First-principles data

Crystal, System, Theory, Remark, Substitution energy [eV]
1T-TiS2, "point defect Co_Ti, 1/9 substitution", DFT (r2SCAN), doubtful: it includes the strain energy of another functional's geometry, 4.13